Task: estimate the PBEsol on r2SCAN geometries result for W dissolved in Ni3Si (Pm-3m) (Δμi ≤ 0 and vacancy E_f ≥ 0 as the only bounds on the rich limits, no limits from other compounds) (remark: not checked against measurements).
Answer: equilibrium Ea for interstitial diffusion from the ground-state site, Ni-rich 7.11 eV and equilibrium Ea for interstitial diffusion from the ground-state site, Si-rich 5.62 eV